DFT results

layer of PhEt(ads) on Ru(10$\bar{1}$5), 1.35 nm² cell, PhEt: ethylbenzene by optB88-vdW//rev-vdW-DF2 (remark: not checked against measurements) -> mean adsorption energy per adsorbate (negative if bound) (0.7 per nm²) -2.55 eV, mean adsorption energy per adsorbate (negative if bound) (1.5 per nm²) -2.48 eV, mean adsorption energy per adsorbate (negative if bound) (2.2 per nm²) -2.17 eV, mean adsorption energy per adsorbate (negative if bound) (3.0 per nm²) -1.95 eV
adsorbed layer of 1,3-C6H8 on Rh(111), 1.01 nm² cell, chd: 1,3-cyclohexadiene by optB88-vdW//rev-vdW-DF2 (remark: not checked against measurements; at best metastable in rev-vdW-DF2; a forced packing, past saturation) -> mean adsorption energy per adsorbate (negative if bound) (5.0 per nm²) -0.13 eV
NH$_{3}$/Ir(111), 1.03 nm² of surface per periodic cell by RPBE//rev-vdW-DF2 -> mean adsorption energy per adsorbate (negative if bound) (7.8 per nm²) 0.05 eV
C$_{6}$H$_{6}$/Mo(110), 1.12 nm² of surface per periodic cell by rev-vdW-DF2 (remark: not checked against measurements) -> mean adsorption energy per adsorbate (negative if bound) (0.9 per nm²) -2.52 eV, mean adsorption energy per adsorbate (negative if bound) (1.8 per nm²) -2.48 eV, mean adsorption energy per adsorbate (negative if bound) (2.7 per nm²) -2.13 eV
Mo/N-terminated β-Mo$_{2}$N(001) with an adsorbed layer of C$_{6}$H$_{6}$, 1.08 nm² of surface per periodic cell by rev-vdW-DF2 (remark: not checked against measurements; at best metastable in rev-vdW-DF2) -> mean adsorption energy per adsorbate (negative if bound) (2.8 per nm²) -1.71 eV